{"formula": "Ba15CaCu8O24", "sg": "C2", "xc": "r2SCAN+U", "ΔEf [eV atom⁻¹]": -2.25}
{"formula": "Ba2Ni2Ga", "sg": "P-3m1", "xc": "r2SCAN+rVV10", "ΔEf [eV atom⁻¹]": -0.24}
{"formula": "BiAsSe3", "sg": "R3m", "xc": "r2SCAN+D4", "ΔEf [eV atom⁻¹]": -0.23}
{"formula": "CaNiAs2", "sg": "Cmcm", "xc": "r²SCAN", "ΔEf [eV atom⁻¹]": -0.76}
{"formula": "Sr3Ti6SnO16", "sg": "P1", "case": "without spin polarization", "xc": "HSE06", "ΔEf [eV atom⁻¹]": -3.06}
{"formula": "Ta3Cr3N", "sg": "Fd-3m", "xc": "r2SCAN+rVV10", "ΔEf [eV atom⁻¹]": -0.44}
{"formula": "K2(NO2)(NO3)", "sg": "P-1", "xc": "r²SCAN", "ΔEf [eV atom⁻¹]": -1.01}
{"formula": "Co8InB15O32", "sg": "P1", "xc": "r2SCAN+U", "ΔEf [eV atom⁻¹]": -2.17}
{"formula": "CdBiSb", "sg": "C2/m", "xc": "r2SCAN+rVV10", "ΔEf [eV atom⁻¹]": 0.10}
{"formula": "Tb3NS3", "sg": "Pnma", "xc": "HSE06", "ΔEf [eV atom⁻¹]": -2.18}
{"formula": "Al3TiN4", "sg": "Pm-3m", "xc": "r²SCAN", "ΔEf [eV atom⁻¹]": -1.42}
{"formula": "TiVO3", "sg": "R-3", "xc": "r²SCAN", "ΔEf [eV atom⁻¹]": -2.99}
{"formula": "MnRu6Al5", "sg": "Cmmm", "xc": "r²SCAN", "ΔEf [eV atom⁻¹]": -0.64}
{"formula": "Ba5V3O12F", "sg": "P63/m", "xc": "r2SCAN+rVV10", "ΔEf [eV atom⁻¹]": -3.26}
{"formula": "HoCrO4Br", "sg": "C2/m", "xc": "r2SCAN+rVV10", "ΔEf [eV atom⁻¹]": -2.48}
{"formula": "Ni14Pt2Si16C", "sg": "P1", "case": "without spin polarization", "xc": "r²SCAN", "ΔEf [eV atom⁻¹]": -0.38}